Simulation summary

rev-vdW-DF2//r2SCAN+rVV10 predicts that HexSH adsorbed on amorphous SiO2 with 4.1 Si-CH3 per nm² (adsorbed as the whole molecule, 0.69 per square nanometre) (remark: not checked against measurements; one small patch, and a learned potential made the glass) has an E$_{ad}$ (negative values indicate attraction to the surface) of -0.57 eV.